Calculated properties

Q: What does ωB97X-D3(BJ) give for gaseous PH2(CF3)⁻ (doublet, anion of: (trifluoromethyl)phosphine) (remark: the ion is at best metastable)?
A: The zero-point energy is 0.740 eV, the lowest harmonic wavenumber is 61 cm-1 and the highest harmonic wavenumber is 2414 cm-1.